Simulation summary

* InLu5N6 (No. 12): SevenNet-l3i5 (machine-learned potential) ΔEf -1.56 eV/atom
* Au2GeS4Zn (No. 31): HSE06 ΔEf -0.31 eV/atom
* AsMnMo (No. 129): GGA-PBEsol (remark: not the ground state) ΔEf -0.02 eV/atom
* AlCdZr2 (No. 123): GGA-PBEsol ΔEf -0.34 eV/atom